{"formula": "triclinic ZnInGaSe3Te", "sg": "P1", "xc": "DFT-PBEsol", "reciprocal of the direction-averaged inverse hole effective mass [m_e]": 0.231, "isotropic shear modulus μ (Hill approximation) [GPa]": 19.93, "E_VRH [GPa]": 50.35, "Poisson's ratio (Hill)": 0.263, "longitudinal wave velocity of the polycrystalline aggregate [km s⁻¹]": 3.378, "speed of sound (shear waves, polycrystal) [km s⁻¹]": 1.915}
{"formula": "tetragonal Al4PAs2Sb", "sg": "I-4", "xc": "TM", "reciprocal of the direction-averaged inverse hole effective mass [m_e]": 0.281}
{"formula": "Mg5ZnTe3Se3", "sg": "R3", "xc": "DFT (r2SCAN)", "reciprocal of the direction-averaged inverse hole effective mass [m_e]": 0.462, "highest Gamma-point phonon wavenumber of the calculated cell [cm⁻¹]": 295.5}
{"formula": "monoclinic LaY3O8 (lanthanum yttrium oxide)", "sg": "Cm", "xc": "AM05", "reciprocal of the direction-averaged inverse hole effective mass [m_e]": 1.424, "mixing energy relative to LaO2 and YO2 in the Amm2 structure [meV atom⁻¹]": 6.028}
{"formula": "monoclinic In2Al2PSb2As", "sg": "C2", "xc": "DFT (r2SCAN)", "reciprocal of the direction-averaged inverse hole effective mass [m_e]": 0.186}
{"formula": "monoclinic Ba5SrTe2Se4", "sg": "C2/m", "xc": "DFT (LDA)", "reciprocal of the direction-averaged inverse hole effective mass [m_e]": 0.474}
{"formula": "LiSbTe2", "sg": "R-3m", "xc": "MVS", "reciprocal of the direction-averaged inverse hole effective mass [m_e]": 0.645}
{"formula": "HgSb2Se2Cl2", "sg": "C2/m", "xc": "DFT-PBEsol", "remark": "doubtful", "reciprocal of the direction-averaged inverse hole effective mass [m_e]": 0.414}
{"formula": "MgGaBi", "sg": "F-43m", "xc": "DFT-PBEsol", "remark": "doubtful: the gap is so narrow that the bands may be inverted", "reciprocal of the direction-averaged inverse hole effective mass [m_e]": 0.077}
{"formula": "orthorhombic Lu4S3O4", "sg": "Amm2", "xc": "r²SCAN+D3(BJ)", "reciprocal of the direction-averaged inverse hole effective mass [m_e]": 0.778}
{"formula": "rhombohedral Mg4ZnS4Se", "sg": "R3m", "xc": "DFT (r2SCAN)", "reciprocal of the direction-averaged inverse hole effective mass [m_e]": 0.478}
{"formula": "KCs4CuO2Se", "sg": "P4/mmm", "xc": "PBEsol+U", "remark": "doubtful", "reciprocal of the direction-averaged inverse hole effective mass [m_e]": 1.697}
{"formula": "monoclinic Li2PbGeSe3S", "sg": "Cm", "xc": "DFT (r2SCAN)", "remark": "doubtful", "reciprocal of the direction-averaged inverse hole effective mass [m_e]": 0.601}
{"formula": "BaCaOsO6", "sg": "P3", "xc": "DFT (r2SCAN)", "remark": "doubtful", "reciprocal of the direction-averaged inverse hole effective mass [m_e]": 2.432}
{"formula": "orthorhombic BiN2F5", "sg": "Immm", "xc": "PBEsol+D3", "remark": "doubtful: it relaxed to a cell whose proportions differ from the given one's by over 8%", "reciprocal of the direction-averaged inverse hole effective mass [m_e]": 4.629}
{"formula": "rhombohedral MgPb2ZnTe4 (magnesium lead zinc telluride)", "sg": "R3m", "xc": "DFT-PBEsol", "reciprocal of the direction-averaged inverse hole effective mass [m_e]": 0.532}